{"formula": "Sn2RbCl5", "sg": "I4/mcm", "xc": "r2SCAN+rVV10", "valence-band DOS effective mass [m₀]": 4.63, "energy separation to the next band at the valence band maximum [eV]": 0.26, "minimum splitting between the top two valence bands near the VBM [eV]": 0.05}